optB88-vdW//r2SCAN+rVV10 run on non-crystalline SiO2 with 4.1 surface OH groups per square nanometer, bis(ethylcyclopentadienyl)ruthenium adsorbed on a full inhibitor layer of (dimethylamino)trimethylsilane (bound by SiMe3(NMe2) + H* → SiC3H9* + C2H7N; 2.8 per nm²), 1.45 nm² cell (remark: not checked against measurements; one patch of a glass that a learned potential made; the slab has a lower form) finished: molecular adsorption energy (negative if bound) = -0.87 eV